compound, system, functional, remark, result
cyclo[CCH(O)CH2CH2CCHCHCH] surface species on rhodium (100), -, rev-vdW-DF2, -, "q_Bader(ads) -0.82 e; work-function difference between the surface with and without the adsorbate, one adsorbate per 1.16 nm² -0.95 eV; largest harmonic frequency of the adsorbed species 3049 cm⁻¹"
CH3O adsorbate on Ru(10-15) predosed with 1.2 dmpd per square nanometre, "1.69 nm² cell, dmpd: 2,4-dimethylpentadienyl", rev-vdW-DF2, -, "q_Bader(ads) -0.51 e; work function change upon adsorption, ΔΦ -0.07 eV; largest harmonic frequency of the adsorbed species 2973 cm⁻¹"
CCHC on Ir(100), -, rev-vdW-DF2, -, "q_Bader(ads) -0.53 e; work-function difference between the surface with and without the adsorbate, one adsorbate per 1.19 nm² -0.39 eV; largest harmonic frequency of the adsorbed species 3094 cm⁻¹"
"atomic H adsorbate on Si-terminated PtSi(011), indexed with b < a < c, with a preadsorbed Cl density of 6.3 per nm²", A = 1.58 nm², rev-vdW-DF2, the surface itself rearranges, "q_Bader(ads) -0.03 e; work function change upon adsorption, ΔΦ -0.01 eV; largest harmonic frequency of the adsorbed species 2053 cm⁻¹"
OH adsorbed on Pt(111)-(2×2)-O with 0.25 ML O in fcc hollows, "molecular adsorbate, areal density 0.94 nm⁻²", r2SCAN+rVV10, the program warned about an electronic state, "total Bader charge summed over the adsorbate atoms, net of nuclear charge -0.38 e; adsorption-induced work function change 0.10 eV; adsorbate spin magnetic moment from Hirshfeld partitioning (absolute value) 0.00 Bohr magnetons"
"thiophene adsorbed on Si(111), with one H on each top Si atom", "molecular adsorbate, areal density 0.87 nm⁻²", r2SCAN+rVV10, -, "total Bader charge summed over the adsorbate atoms, net of nuclear charge 0.01 e; vacuum level shift upon adsorption -0.09 eV"
Si2H6 on Mo(321) with 5.4 preadsorbed I atoms per nm², A = 1.11 nm², rev-vdW-DF2, "the layer rearranges into a higher form than its reference, and a lower one may exist; an adsorbed state may be short-lived; it may split as it lands", "q_Bader(ads) -0.70 e; work function change upon adsorption, ΔΦ 0.02 eV; largest harmonic frequency of the adsorbed species 2137 cm⁻¹"
RuH(PF3)4 adsorbed on Al/Ru-terminated RuAl(110), -, rev-vdW-DF2, -, "q_Bader(ads) -1.29 e; work-function difference between the surface with and without the adsorbate, one adsorbate per 1.77 nm² 0.52 eV; largest harmonic frequency of the adsorbed species 1061 cm⁻¹"